Q: What does PBEsol+DMFT give for a (10-10) slab of Al3 La3 Rh1 Sn2 (P-62m, no. 189) (film thickness 12.9 Å)?
A: The maximum PM-phase persistent d-shell moment is 0.032 μB, the largest instantaneous d-shell moment m$_{inst}$ is 1.197 μB and the QP mass enhancement is 1.011.

Task: estimate the rSCAN result for Si substituting for B (site 2 of 4) in B3P2As (Pmm2) (1 in 12) (remark: doubtful: it includes the strain energy of another functional's geometry).
Answer: energy of substitution 2.34 eV

Q: What does r²SCAN give for Sr substituting for Ba in Ba2Au4AlGe3 (P-4m2) (25% Sr)?
A: The a is 4.551 Å, the unit-cell edge length c is 10.77 Å, the avg. dopant–NN distance (16 neighbors) is 3.476 Å and the volumetric strain based on volume per atom is -1.513 %.

Task: estimate the HSE06 result for Ga substituting for Sn in TlSnCl3 (R-3) (1 in 6) (remark: doubtful: it includes the strain energy of another functional's geometry).
Answer: energy of substitution 0.76 eV

Task: estimate the r²SCAN result for an Y atom occupying a Bi lattice site in Bi2 Ge1 Te4 (R-3m, no. 166) (7.14% Y substitution).
Answer: calculated largest E$_{g}$ near the Fermi energy 0.989 eV and calculated E$_{gap}$ (HOMO-LUMO) 0.989 eV
As measured, undoped Bi2 Ge1 Te4 (R-3m) has a band gap of 0.2 eV (0 K).

Q: What does TM give for a neutral Te vacancy (site 2 of 2) in La8PtAs3Te4 (R-3m) (32-atom cell, from the pure elements) (remark: doubtful: it includes the strain energy of another functional's geometry)?
A: The defect formation enthalpy ΔH$_{f}$ is 4.16 eV.

Task: estimate the PBEsol result for a neutral Si-on-Ge antisite in GeSi2 (I41/amd) (30-atom cell, Ge-rich).
Answer: defect formation enthalpy ΔH$_{f}$ -0.04 eV

Q: What does SevenNet-l3i5 (machine-learned potential) give for Al2 Ge1 Ni4 Si5 (P1, no. 1)?
A: The polycrystalline transverse sound velocity is 2.880 km s⁻¹ and the Debye temperature derived from elastic moduli is 405.9 K.